Simulation summary

We ran DFT (r2SCAN) on Ca₂InSbO₆ (space group R3, rhombohedral) and found that its harmonic average of the effective mass of holes over crystal directions is 2.664 m0, its Voigt–Reuss–Hill shear modulus is 68.63 GPa, its aggregate Young's modulus Y (VRH) is 178.3 GPa, its elastic stiffness constant C11 is 276.7 GPa and its elastic stiffness constant C12 is 132.8 GPa.

When ZnSe (space group P6₃mc, hexagonal) is calculated with DFT (r2SCAN), the harmonic average of the effective mass of holes over crystal directions is 0.302 m0. Experiment gives ZnSe (F-43m) a hole mass of 0.6 m_e (density-of-states).

We ran DFT (PBEsol) on In₂GaAlO₆ (space group Cm, monoclinic) (+0.5% biaxial strain in the (010) plane) (remark: doubtful) and found that its harmonic average of the effective mass of holes over crystal directions is 3.470 m0.

When CdSnSeTe (space group P6₃mc, hexagonal) is calculated with HLE17, the harmonic average of the effective mass of holes over crystal directions is 0.417 m0.

We ran DFT (r2SCAN) on ordered Sr₀.₅Ca₀.₅O (space group P-3m1, trigonal) and found that its harmonic average of the effective mass of holes over crystal directions is 0.873 m0.

When TaNb₂Se₆H₃ (space group Cc, monoclinic) is calculated with HLE17, the harmonic average of the effective mass of holes over crystal directions is 1.106 m0.

We ran DFT-LDA on F (space group C2/m, monoclinic) (remark: doubtful) and found that its harmonic average of the effective mass of holes over crystal directions is 3.426 m0.

When Ba3MgTa2O9 (space group P-3m1) (at 9 GPa) is calculated with DFT (r2SCAN) (remark: doubtful), the harmonic average of the effective mass of holes over crystal directions is 1.261 m0.

When CdCN₂ (space group R-3m, rhombohedral) (-2.4% biaxial strain in the (0001) plane) is calculated with GLLB-SC (remark: doubtful), the harmonic average of the effective mass of holes over crystal directions is 1.493 m0.

When Mg5TeSe4 (space group Immm) (-1% biaxial strain in the (100) plane) is calculated with mTASK (remark: doubtful), the harmonic average of the effective mass of holes over crystal directions is 0.480 m0.

We ran r²SCAN+D3(BJ)-ATM on C₄Br₄S₃ (space group P-1, triclinic) (-1.5% biaxial strain in the (010) plane) (remark: doubtful) and found that its harmonic average of the effective mass of holes over crystal directions is 3.117 m0.

When Cs₂H₂Te (space group C2/c, monoclinic) (+2% biaxial strain in the (010) plane, other dimensions held) is calculated with r²SCAN+rVV10 (remark: doubtful), the harmonic average of the effective mass of holes over crystal directions is 2.533 m0.

We ran optB86b-vdW on SrMg₅P₄ (space group P-3m1, trigonal) and found that its harmonic average of the effective mass of holes over crystal directions is 0.326 m0.

When Tl4C2Te5Se (space group C2) is calculated with vdW-DF, the harmonic average of the effective mass of holes over crystal directions is 0.639 m0.

When BaSrSb2O6 (space group Cm) is calculated with DFT-LDA (remark: doubtful), the harmonic average of the effective mass of holes over crystal directions is 0.748 m0.

We ran rev-vdW-DF2 on PbH₃Cl (space group Cmc2₁, orthorhombic) (at 1 GPa) (remark: doubtful) and found that its harmonic average of the effective mass of holes over crystal directions is 1.213 m0.

We ran DFT (r2SCAN) on BeGa2Te4 (space group I-4) and found that its harmonic average of the effective mass of holes over crystal directions is 0.272 m0.

We ran GFN1-xTB (tight binding) on ScB6As7 (space group R3) and found that its harmonic average of the effective mass of holes over crystal directions is 0.330 m0, its Voigt–Reuss–Hill shear modulus is 62.82 GPa, its aggregate Young's modulus Y (VRH) is 165.1 GPa, its elastic stiffness constant C11 is 222.1 GPa and its elastic stiffness constant C12 is 85.32 GPa.

We ran DFT (r2SCAN) on SbGa₃Se₄Te₂ (space group Cm, monoclinic) (-0.8% uniaxial strain along [100]) (remark: doubtful) and found that its harmonic average of the effective mass of holes over crystal directions is 0.786 m0.

We ran DFT (r2SCAN) on MgZn4Se2Te3 (space group R3m) (+2% uniaxial strain along [11-20], other dimensions held) and found that its harmonic average of the effective mass of holes over crystal directions is 0.302 m0, its strain-induced change in total energy is 2.675 meV per atom and its uniaxial tensile stress (negative in compression) is 1.642 GPa.

We ran DFT-LDA on C₆H₅IN₂ (space group P-1, triclinic) and found that its harmonic average of the effective mass of holes over crystal directions is 3.487 m0.

When C₂₂H₁₂S₄ (space group P-1, triclinic) (at 3 GPa) is calculated with SCC-DFTB+LJ (tight binding) (remark: doubtful), the harmonic average of the effective mass of holes over crystal directions is 3.602 m0.

We ran DFT (r2SCAN) on AgCuS (space group Cmcm, orthorhombic) and found that its harmonic average of the effective mass of holes over crystal directions is 0.454 m0.

When Al2SnSe (space group I-42d) is calculated with DFT (r2SCAN) (remark: doubtful), the harmonic average of the effective mass of holes over crystal directions is 0.493 m0.